Simulation summary

1. Mo₃S₂Te₄ (P3m1, No. 156): HSE12 computed E_g 0.0 eV
2. NbW₂Mo₉ (Immm, No. 71), (010) plane strained biaxially by -0.75%: r²SCAN computed E_g 0.0 eV
3. ordered Si₀.₅Ge₀.₁Sn₀.₄ (I-4m2, No. 119): TASK computed E_g 0.8 eV
4. Ga2PSb (R3m), on the lattice of In2PSb: r²SCAN computed E_g 0.0 eV
5. Al₄PN₃ (Pm-3m, No. 221): HISS computed E_g 2.3 eV
6. ordered Ge₀.₇₅Sn₀.₂₅C (P-6m2, No. 187): GFN1-xTB (tight binding) computed E_g 1.5 eV
7. NiPtAg₂O₄ (P2/m, No. 10), -3% strain applied along the [010] axis: HSE computed E_g 1.8 eV
8. Cs₂RbGaF₆ (Fm-3m, No. 225): HSE computed E_g 8.5 eV